{"compound": "Ge0.96875Sn0.03125/Si0.46875Ge0.4375Sn0.09375 on Ge(001)", "method": "HSE06 + SOC", "CBO (second layer − the first layer) [eV]": -0.105, "VBO (first layer − the second layer) [eV]": 0.279, "calculated band gap Eg of the first layer [eV]": 0.614, "calculated band gap Eg of the second layer [eV]": 0.788}
{"compound": "interface between AlZr and a-SiO2", "method": "r²SCAN with HSE06 band edges", "remark": "a learned potential made the glass; doubtful", "p-type Schottky barrier height [eV]": 5.44}
{"compound": "K(100)/Ba2HfS4(001)", "method": "r²SCAN+rVV10 with HSE06 band edges", "remark": "this method failed a lab check: a barrier's change between two metals on one substrate", "n-type Schottky barrier height [eV]": -0.448, "p-type Schottky barrier height [eV]": 2.07}
{"compound": "P63/mmc C(0001) on P21/c XeF3(010), fit 2", "method": "r²SCAN+rVV10", "remark": "this method failed a lab check: work of separation", "work of interfacial separation [J m⁻²]": 0.242}
{"compound": "YOBr on HfS3", "method": "r²SCAN+rVV10 with HSE06 band edges", "remark": "this method failed a lab check: barrier for holes", "VBO (bottom layer − the top layer) [eV]": 1.48}
{"compound": "Cu3TaSe4(110)/Cu2GeSe3(010) interface", "method": "r²SCAN+rVV10", "work of interfacial separation [J m⁻²]": 0.645, "shortest nearest-neighbor distance across the interface [Å]": 2.29, "interfacial dipole [eV]": -0.0909}
{"compound": "CoGe(001)/Ni3Sn4(20-1) interface", "method": "r²SCAN+rVV10", "work of interfacial separation [J m⁻²]": 2.75, "shortest nearest-neighbor distance across the interface [Å]": 2.33, "Φ(film) − Φ(substrate) [eV]": -0.209}
{"compound": "BaSnO3(100)/CsO(011) interface", "method": "r²SCAN+rVV10", "work of interfacial separation [J m⁻²]": 0.574, "shortest nearest-neighbor distance across the interface [Å]": 3.03, "interfacial dipole [eV]": 2.44}
{"compound": "I41/amd YSi2(001) on I-42d ZnSnP2(100)", "method": "r²SCAN+rVV10", "shortest nearest-neighbor distance across the interface [Å]": 2.31, "interfacial dipole [eV]": -0.175}
{"compound": "Cd4OS3", "space_group": "Pmn2_1", "system": "(110)-oriented surface", "method": "DFT-r2SCAN", "surface formation energy [J m⁻²]": 0.46}
{"compound": "R-3m MoB2(01-12) on P42/nmc HfO2(101)", "method": "r²SCAN+rVV10", "remark": "this method failed a lab check: work of separation", "work of interfacial separation [J m⁻²]": 2.06}
{"compound": "Ti(10-10)/BaTe2(100) interface", "method": "r²SCAN+rVV10", "shortest nearest-neighbor distance across the interface [Å]": 2.62, "interfacial dipole [eV]": 0.0672}